DFT results

compound, space group, case, method, remark, result
B2 CoFe, No. 221, "substitutional cadmium impurity at the iron site, sublattice concentration 1/16", MS-PBEl, doubtful: it includes the strain energy of another functional's geometry, substitution energy E_sub 1.34 eV
FeCuSb2Te2, No. 26, -, HISS, not the ground state, largest atomic spin magnetic moment 2.892 μB; CuSbTe–FeSbTe mixing energy (Pnma endmembers as reference) -2.622 meV per atom
W2As3, C2/m, "Li substituting for W (6-fold site), 1 in 12", hybrid DFT (HSE06), doubtful: it includes the strain energy of another functional's geometry, substitution energy E_sub 0.57 eV
K3Ag2AuAs2, No. 12, -, hybrid DFT (HSE06), -, mean separation ⟨d⟩ between gold and its 2 closest neighbors 2.509 Å; mean separation ⟨d⟩ between silver and its 2 closest neighbors 2.555 Å